Computed values

PBEsol+DMFT run on tetragonal intermetallic InTi3Ag2 in P4/mmm finished: largest persistent d-electron local moment in the paramagnet = 0.592 Bohr magnetons, maximum instantaneous local moment of a d shell = 1.781 Bohr magnetons, quasiparticle mass enhancement 1/Z = 1.518
DFT (r2SCAN) run on tetragonal intermetallic ZrCuAg2 in I4/mmm finished: ρλ figure of merit for basal-plane transport = 10.88 10⁻¹⁶ Ω m², (ρλ)_c = 24.62 10⁻¹⁶ Ω m²
vdW-DF3-opt2 run on trigonal Ca2MgS3 (calcium magnesium sulfide) in P-3m1 finished: conduction-band effective mass = 0.44 m_0
SevenNet-l3i5 (machine-learned potential) run on Sr2SeTe in P4/mmm finished: mean atomic volume = 34.7 Å³/atom
DFT (r2SCAN) run on cubic NbO (niobium oxide) in Pm-3m, under uniaxial strain of -0.5% in the [111] direction finished: (ρλ)_c = 11.08 10⁻¹⁶ Ω m², E(ε) − E(0) = 0.308 meV per atom, stress along the uniaxial loading direction (positive for tension) = -1.577 GPa
DFT (PBEsol) run on rhombohedral La2OSeF2 in R-3m finished: hole effective mass mh* harmonically averaged over directions = 1.179 m_0, Voigt–Reuss–Hill shear modulus = 47.34 GPa, Hill Young's modulus EH = 122.6 GPa, C11 = 173.5 GPa, C12 = 82.63 GPa
DFT (r2SCAN) run on monoclinic ordered Sc0.5In0.25Al0.25N in P2/m, under uniaxial strain of +2.4% in the [100] direction finished: lattice constant a = 5.512 angstrom, lattice parameter b = 3.146 angstrom, lattice constant c = 5.508 angstrom, ρ = 5.348 g/cc, mean distance to the closest neighbouring atom = 2.198 angstrom, minimum first-shell coordination distance d_min of In = 2.250 angstrom
MACE-MPA-0+D3(BJ) (machine-learned potential) run on MgZnCdO3 in P1 finished: ΔEf = -1.84 eV atom⁻¹
hybrid DFT (HSE06) run on trigonal CaScNi2As2 (calcium scandium nickel arsenide) in P-3m1, cell parameters taken from CaYNi2As2 finished: calculated energy gap = 0.00 eV
r²SCAN+rVV10 run on rhombohedral ordered PbHgSe0.5Te1.5 in R-3m finished: mean atomic volume = 29.5 Å³/atom
r²SCAN+rVV10 run on hexagonal intermetallic TiAgIn in P6_3/mmc finished: mean atomic volume = 18.4 Å³/atom
vdW-DF-C09 run on Mg2YAg in F-43m finished: mean atomic volume = 21.5 Å³/atom